DFT results

| crystal | space group | case | observed | theory | remark | result |
|---|---|---|---|---|---|---|
| WGe2 | I4/mmm, No. 139 | - | - | HSE | - | theoretical VBM–CBM gap 0.00 eV |
| Ru3WTa4 | P4/mmm, No. 123 | - | - | OFR2 | - | V/N 15.8 Å³/atom |
| ZnSiO3 | R3c, No. 161 | - | - | HSE | - | median ħω of optical transitions 14.10 eV |
| Fe2CoMn | P4/mmm, No. 123 | superlattice, 3/3 stacking | - | PET-OMat-S (machine-learned potential) | - | formation energy 0.02 eV per atom |
| Ir2VTa | P4/mmm, No. 123 | superlattice, 1/1 stacking | - | HSE | doubtful: it includes the strain energy of another functional's geometry | formation energy -0.68 eV per atom |
| NbSeS | P3m1, No. 156 | superlattice, 3/3 stacking | - | GFN1-xTB (tight binding) | - | DOS within ~0.4 eV of E_F 1.090 states/eV per atom |
| BiAg | Pmma, No. 51 | - | - | GGA-PBEsol | - | reflectance at 589 nm 69.75 %; k (589 nm) 4.479; refractive index at 193 nm 0.766; k (193 nm) 1.948 |
| CVMo | P3m1, No. 156 | superlattice, 1/1 stacking | CVMo (hexagonal): band gap = 0 eV (a metal, no gap) | DFT-LDA | - | theoretical VBM–CBM gap 0.00 eV |